Calculated properties

r2SCAN run on CsFeO6I (P312), at a pressure of 5 GPa finished: magnetic moment per atom = 0.22 Bohr magnetons per atom